First-principles data

compound & system & theory & remark & result \\
\hline
gas-phase reaction AlMe2Et → AlMe2 + Et & - & a collision-limit estimate on CCSD(T)//PBE0-D3(BJ) & not checked against measurements & maximum possible log10 k∞ at 200 °C, k∞ in s⁻¹ -17.0; maximum possible log10 k∞ at 300 °C, k∞ in s⁻¹ -10.8; maximum possible log10 k∞ at 400 °C, k∞ in s⁻¹ -6.4 \\
amorphous Ga2O3 & Ga atom (bonded to 4 O; to 5 O without the defect; 2.36 Å from the defect) at an O vacancy (charge +2; the missing O was bonded to 4 Ga; nearest metals Ga at 2.1 Å, Ga at 2.2 Å, Ga at 2.3 Å, Ga at 2.4 Å and Ga at 3.3 Å) & r2SCAN & such values missed their lab check; a learned potential made the glass & C_Q(⁷¹Ga) 18.0 MHz; η$_{Q}$ 0.68 \\
W(CH$_{3}$)* + O* → W(CH$_{2}$)* + OH* step on the (110) surface of W & - & optB88-vdW//rev-vdW-DF2 & this method puts whole depositions too far uphill & Δ$_{r}$E for separately adsorbed species 1.03 eV \\
amorphous SiO2 with 4.1 OH per nm², carrying the product of O-H* + RuCp2 → O-Ru(C5H5)* + CpH & H2 adsorbed, 1.45 nm² surface unit cell, gas-phase pressure of 10 Pa & transition-state theory on HSE06-D3(BJ)//r2SCAN+rVV10 & not checked against measurements; one patch of a glass that a learned potential made; the precursor's own reaction is doubtful; the slab has a lower form & base-10 logarithm of the equilibrium fractional coverage of the intact adsorbate at 250 °C, without reactions -7.3 \\